Computed values

According to HSE06 on r2SCAN geometries, crystalline InGaZnO4 (R3m) at a substitutional Y doping level of 1.4×10²¹/cm³ (Ga-site fraction 11.1%) (gallium and zinc occupying different crystal layers, neutral dopant superlattice, r2SCAN cell parameters of the undoped host, SOC excluded) (remark: not checked against measurements) has a free-carrier-to-dopant ratio n_free/N_dop (carriers in host bands) of 0.00, a theoretical band gap of the pristine host of 2.995 eV and a theoretical gap between occupied and unoccupied bands of the doped supercell at the sampled k-points of 3.099 eV.

At the TASK on r2SCAN geometries level, GaN (P63mc) with Sn on 1.39% of the N sites (6.1×10²⁰ cm⁻³) (periodic array of neutral dopants, at the undoped r2SCAN lattice, no spin-orbit coupling) (remark: not checked against measurements; one dopant per cell can't show mixed charge states) shows a free-carrier-to-dopant ratio n_free/N_dop (carriers in host bands) of 0.00.

At the r2SCAN level, bismuth-doped β-Ga2O3 (C2/m) at a doping level of 6.3×10²⁰ cm⁻³ (1.67% of the gallium sites) (uncharged dopants in a regular array, each next to 6 oxygen atoms, r2SCAN lattice as before doping, SOC ignored) (remark: not checked against measurements; one dopant per cell can't show mixed charge states) shows a free-carrier-to-dopant ratio n_free/N_dop (carriers in host bands) of 0.00.

At the LAK on r2SCAN geometries level, the 4H polytype of SiC (P6₃mc) in which beryllium occupies 1.56% of the carbon sites (7.6×10²⁰ dopants per cm³) (dopants: neutral and periodic, site: quasi-cubic, neighbors: 4 Si, lattice: undoped r2SCAN, site symmetry: 3m, SOC: off) (remark: not checked against measurements; another form is close in energy, and other methods may prefer it; one dopant per cell can't show mixed charge states) shows a free-carrier-to-dopant ratio n_free/N_dop (carriers in host bands) of 0.00.

At the r2SCAN level, 3C-SiC (F-43m) with Tl on 3.12% of the C sites (1.5×10²¹ cm⁻³) (periodic array of neutral dopants, at the undoped r2SCAN lattice, no spin-orbit coupling) (remark: not checked against measurements; one dopant per cell can't show mixed charge states) shows a free-carrier-to-dopant ratio n_free/N_dop (carriers in host bands) of 0.00.

According to HSE06 on r2SCAN geometries, heavily Ti-doped Si3Ge (P-4m2) with 6.25% substitution on the Ge sublattice (7.5×10²⁰ cm⁻³) (atomically ordered alloy, neutral dopants on a regular lattice, r2SCAN cell of the dopant-free crystal, SOC off) (remark: not checked against measurements) has a free-carrier-to-dopant ratio n_free/N_dop (carriers in host bands) of 0.00, a theoretical band gap of the pristine host of 0.908 eV and a theoretical gap between occupied and unoccupied bands of the doped supercell at the sampled k-points of 0.930 eV.

At the LAK on r2SCAN geometries level, Ge-doped AlP (F-43m, 3.8×10²⁰ cm⁻³, 1.56% of P sites substituted) (regular array of uncharged dopant atoms, r2SCAN-optimized cell of the undoped host, site point group 3m, spin-orbit effects omitted) (remark: not checked against measurements; another form is close in energy, and other methods may prefer it; one dopant per cell can't show mixed charge states) shows a free-carrier-to-dopant ratio n_free/N_dop (carriers in host bands) of 0.00.

According to r2SCAN, Al-doped InAs (F-43m, 5.6×10²⁰ cm⁻³, 3.12% of In sites substituted) (neutral dopant repeated periodically, cell clamped at the dopant-free r2SCAN+rVV10 lattice, SO coupling ignored) (remark: not checked against measurements) has a free-carrier-to-dopant ratio n_free/N_dop (carriers in host bands) of 0.00.

At the LAK on r2SCAN geometries level, strontium-doped P6₃mc ZnO with 1.39% substitution on the zinc sublattice (5.9×10²⁰ dopant atoms/cm³) (periodic dopants in the neutral charge state, lattice vectors of the r2SCAN-relaxed undoped host, spin-orbit effects omitted) (remark: not checked against measurements) shows a free-carrier-to-dopant ratio n_free/N_dop (carriers in host bands) of 0.00.

According to TASK on r2SCAN+rVV10 geometries, 2H-MoS2 (P63/mmc) with Ru on 4.17% of the Mo sites (7.7×10²⁰ cm⁻³) (bulk layered crystal, periodic array of neutral dopants, at the undoped r2SCAN+rVV10 lattice, site symmetry mm2, no spin-orbit coupling) (remark: not checked against measurements; another form is close in energy, and other methods may prefer it; one dopant per cell can't show mixed charge states) has a free-carrier-to-dopant ratio n_free/N_dop (carriers in host bands) of 0.00.

At the r2SCAN level, cubic In2O3 (Ia-3) doped with 1.9×10²¹ cm⁻³ Bi (6.25% of the In sites) (neutral dopants periodically arranged on sites of symmetry -3 with 6-fold oxygen coordination, undoped lattice constants from r2SCAN, SOC omitted) (remark: not checked against measurements; another form is close in energy, and other methods may prefer it; one dopant per cell can't show mixed charge states) shows a free-carrier-to-dopant ratio n_free/N_dop (carriers in host bands) of 0.00.

According to LAK on r2SCAN geometries, P63mc GaN containing 1.2×10²¹ cm⁻³ of B_Ga substitutional defects (2.78% of Ga sites) (periodic dopants in the neutral charge state, lattice vectors of the r2SCAN-relaxed undoped host, spin-orbit effects omitted) (remark: not checked against measurements) has a free-carrier-to-dopant ratio n_free/N_dop (carriers in host bands) of 0.00.